formation of [Pt(C3H2O4)(OH)2(H2O)2] from [Pt(OH)4(H2O)2] and C3H4O4 in aqueous solution with release of 2 H2O, ligand, in any protonation state: malonate by LC-ωPBE-D3(BJ)/SMD//B3LYP-D4 with no outer waters (remark: not checked against measurements, and ωB97M-V/SMD's mean absolute error on binding constants is 9.3 log units) => log_10 K (25 °C) 10.5
loss of one O atom from adsorbed CH3C(CH)O to the Ir(100) surface, leaving CH3CCH* and O* by rev-vdW-DF2 (remark: not checked against measurements) => reaction energy E_rxn, non-interacting separate adsorbates -0.37 eV
amorphous In-Zn oxide (In:Zn = 2:1), O atom (bonded to 4 In and 1 Zn at 2.13 to 2.50 Å), defect-free, quenched sample 4 by r2SCAN (remark: such values missed their lab check; a learned potential made the glass) => ¹⁷O quadrupole coupling C_Q (eQV_zz/h) -1.57 MHz, quadrupolar asymmetry 0.24
amorphous In-Ga oxide (In:Ga = 3:1), Ga atom (bonded to 4 O at 1.81 to 1.88 Å), defect-free, quenched sample 5 by r2SCAN (remark: such values missed their lab check; a learned potential made the glass) => NQCC C_Q for Ga-71 13.9 MHz, quadrupolar asymmetry 0.58
In-Ga-Zn oxide (amorphous, 3:1:2 metal atomic ratio), O atom (bonded to 2 In and 1 Zn; 3.04 Å from the defect) at an O vacancy (charge +2; the missing O was bonded to 2 In, 1 Ga and 1 Zn; nearest metals In at 1.9 Å, Ga at 2.0 Å, In at 2.6 Å, In at 2.9 Å and Zn at 3.2 Å) by r2SCAN (remark: not checked against measurements; a learned potential made the glass; includes a lasting rearrangement of the glass; without the cell's charged background, about 0.2 eV higher per unit of positive charge; with the core hole its sign may differ) => initial-state O 1s binding energy relative to the average for oxygen in the defect-free film -0.32 eV, initial-state contribution to the O 1s binding energy shift, referenced to the same atom with no defect present 0.05 eV
amorphous-phase ZrF4, reaction ZrH* + 3 F* → Zr vacancy + ZrHF3(g) at a top Zr atom (originally bonded to 6 F), lateral cell area of 1.39 nm² by rev-vdW-DF2//r2SCAN+rVV10 (remark: not checked against measurements; one site of one small amorphous model) => desorption energy of the volatile etch product 2.67 eV
clean Ge(001)-2×1, with its top layer of Si, reaction BH3(g) → BH2* + H* (dissociative adsorption) at the two atoms of one dimer (bare Si and bare Si), 2.56 nm² cell by RPBE//r2SCAN+rVV10 (remark: r2SCAN+rVV10 missed its lab check on barriers; a higher saddle may lie on the way; the saddle covers only a later part of the step; the saddle covers only part of the step) => reverse barrier height Eb,rev 0.04 eV
HfSiO4 (I41/amd), Co on Hf's site, charge -2, spin 3/2, about Cs symmetry, nucleus: O with 1 Si at 1.61 Å, 1 Co at 2.15 Å and 1 Hf at 2.16 Å, 2.15 Å from the atom with the most spin, mean of 2 alike by HSE06 (remark: the sign means little, as η is near 1) => quadrupolar coupling constant χ of oxygen-17 2.81 MHz, η_EFG 0.99